Simulation summary

DFT (LDA) gives CrB-type yttrium monosilicide (-1.6% uniaxial strain along [100]) a cell volume per atom of 20.5 Å³/atom.
HSE12 gives HfMoC (#157) a computed bandgap energy of 0.00 eV.
hybrid DFT (HSE06) gives CsCuO2 (#63) a computed bandgap energy of 2.99 eV.
hybrid DFT (HSE06) gives TiHfMoC3 (#44) a cell volume per atom of 10.7 Å³/atom.
DFT (r2SCAN) predicts that GaAl3P2Sb2 (#115) has a formation energy from the elements of -0.43 eV atom⁻¹.
PET-MAD-S 1.6 (machine-learned potential) gives MgCuTeF (#129) an elastic constant C44 of 5.05 GPa, a Poisson's ratio ν_H in the Hill approximation of 0.404, a polycrystalline longitudinal elastic wave velocity v_l of 3.949 km s⁻¹, an isotropic aggregate V_S of 1.588 km s⁻¹ and a Debye temperature from elastic constants of 209.1 K.
DFT (r2SCAN) predicts that La2GaSi (#26) has an electron-phonon resistivity at 300 K of 102.5 micro-ohm cm.
SevenNet-0 (machine-learned potential) predicts that Zr6Cr3NiIr2 (#65) has a formation energy from the elements of -0.36 eV atom⁻¹.
MACE-MPA-0+D3(BJ) (machine-learned potential) predicts that Al2Ga2SbAs3 (#25) (+1.5% biaxial strain in the (001) plane) has a total energy per atom referenced to zero strain of 2.590 meV per atom and a mean in-plane stress (negative in compression) of 1.113 GPa.
DFT-PBEsol predicts that AlW2Mo5 (#139) has an elastic constant C33 of 368.0 GPa, an elastic constant C44 of 112.9 GPa, a Poisson's ratio ν_H in the Hill approximation of 0.314, a polycrystalline longitudinal elastic wave velocity v_l of 5.862 km s⁻¹, an isotropic aggregate V_S of 3.050 km s⁻¹ and a Debye temperature from elastic constants of 409.3 K.
PET-OMat-S+D3(BJ) (machine-learned potential) predicts that Al6As5N (#157) has a lattice thermal conductivity (κ_xx + κ_yy + κ_zz)/3 at 300 K of 27.52 W/(m·K), a κ_L perpendicular to c at 300 K of 27.37 W/(m·K), a lattice thermal conductivity κ_L along c at 300 K of 27.82 W/(m·K) and an average lattice thermal conductivity of the isotopically pure crystal at 300 K of 27.52 W/(m·K).
PBEsol+DMFT predicts that CaNi2AgZn2 (P-3m1) has a maximum dynamically screened moment of a d shell in the paramagnetic state of 0.050 μ_B, a largest instantaneous d-shell moment m_inst of 0.875 μ_B and a quasiparticle mass enhancement of 1.167.
r²SCAN+D3(BJ) predicts that indium monotelluride (InTe) (#166) (-0.8% biaxial strain in the (0001) plane) has an out-of-plane strain normal to (0001) of 0.546 %.
TASK predicts that CsKTe (#216) (remark: doubtful) has a m_h* (harmonic average over directions) of 3.045 m_e.
SevenNet-0 (machine-learned potential) gives Li2Zn2PSb (R3m) (remark: without LO-TO splitting) a top zone-centre optical mode of 332 cm⁻¹.
TASK predicts that Ca2CdBi2 (#36) has a computed min. direct gap of 0.751 eV.